Simulation summary

The (100) surface of NaBeP in P4/nmm (7.5 Å film) was studied in PET-OMat-S (machine-learned potential), where its surface energy equals 0.52 J/m2.